{"formula": "BaCu2O2", "sg": "#141", "xc": "PBE0", "remark": "without LO-TO splitting", "highest optical phonon frequency at Γ [cm-1]": 609}
{"formula": "Na7BiO6", "sg": "#146", "xc": "r2SCANh", "remark": "without LO-TO splitting", "highest optical phonon frequency at Γ [cm-1]": 560}
{"formula": "ZrTi2O6", "sg": "P1", "xc": "r2SCAN", "remark": "without LO-TO splitting", "highest optical phonon frequency at Γ [cm-1]": 805}
{"formula": "Cu2Al2TeSe3", "sg": "C2", "xc": "r2SCANh", "remark": "without LO-TO splitting", "highest optical phonon frequency at Γ [cm-1]": 365}